First-principles data

According to DFT-PBEsol, v(O) (q = 0) in tetragonal hafnium oxide (24-atom cell, O-rich) has a defect formation energy of 6.35 eV.
At the r²SCAN+D3(BJ)-ATM level, In(Ga) (q = 0) in InGaAlSb3 (Imm2) (30-atom cell, from the pure elements) shows a defect formation energy of -0.04 eV.
According to PET-OMat-S+D3(BJ) (machine-learned potential), v(Si) (q = 0) in willemite-II silicon nitride (28-atom cell, N-rich) has a defect formation energy of 7.74 eV.
At the DFT-PBEsol level, O(i) (q = 0) in TiRhCu2Al8 (P422) (24-atom cell, from the pure elements) shows a defect formation energy of -4.05 eV.
According to DFT-PBEsol, N(i) (q = 0) in TaNb2N3 (P-6m2) (24-atom cell, from the pure elements) has a defect formation energy of 4.79 eV.
At the SevenNet-0 (machine-learned potential) level, v(C) (q = 0) (site 1 of 6) in SnSiC2 (P3m1) (36-atom cell, from the pure elements) shows a defect formation energy of -0.38 eV.
At the PET-OMAD-S (machine-learned potential) level, v(Ta) (q = 0) in TaNbS3Se (P3m1) (24-atom cell, from the pure elements) (remark: doubtful: it includes the strain energy of another functional's geometry) shows a defect formation energy of 4.48 eV.
At the SevenNet-l3i5 (machine-learned potential) level, Mo(i) (q = 0) in Mo3Fe3N (Fd-3m) (28-atom cell, from the pure elements) (remark: not the ground state) shows a defect formation energy of 4.90 eV.